We ran PBE on a two-dimensional (2D) nanosheet of HfSnSe₂Te₂ (+1.2% equibiaxial in-plane strain) (remark: doubtful) and found that its density of states N(E) averaged over approximately E_F ± 0.2 eV is 0.204 states/eV per atom.
When ordered CdSe₀.₃₇₅Te₀.₆₂₅ (Pm) (Pm chemical order, 50% hetero-pairs) is calculated with MACE-MPA-0 (machine-learned potential), the average volume per atom is 34.2 Å³ per atom.